First-principles data

According to r2SCAN+rVV10, MgHgGe2As3P (P1) (remark: doubtful: it includes the strain energy of another functional's geometry) has an energy of formation of -0.17 eV per atom. According to r2SCAN+SOC, BaPdInZn2 (I4mm) has a calculated band gap of 0.00 eV.